Simulation summary

amorphous form of InGaZnO₄, O atom (bonded to 4 Zn; 3.19 Å from the defect) at an O vacancy holding one H (charge -1; as H on metal; the missing O was bonded to 3 In and 1 Zn; nearest metals Zn at 1.5 Å, Zn at 1.7 Å, Zn at 1.8 Å, Zn at 2.4 Å and Zn at 3.2 Å) by r2SCAN meta-GGA (remark: not checked against measurements; a learned potential made the glass; metals trap two of the electrons, and in HSE06 such forms are almost never as stable as charge +1; includes a lasting rearrangement of the glass; without the cell's charged background, about 0.2 eV higher per unit of positive charge; with the core hole its sign may differ) -> O 1s XPS binding energy shift (initial-state approximation) referenced to the mean of all O sites in the defect-free film 0.23 eV, initial-state ΔBE(O 1s) vs. the same atom without the defect 0.09 eV